Task: estimate the MACE-MPA-0 (machine-learned potential) result for tetragonal barium strontium lead oxide BaSrPb2O6 [#123].
Answer: shear modulus (Hill average) 52.44 GPa, Young's modulus (Hill average) 135.0 GPa, elastic constant C11 206.6 GPa, elastic constant C12 55.86 GPa, elastic constant C13 54.32 GPa and elastic constant C33 209.2 GPa